First-principles data

Q: What does HSE06 give for AgSiAs in No. 160?
A: The calculated minimum direct energy gap is 1.914 eV.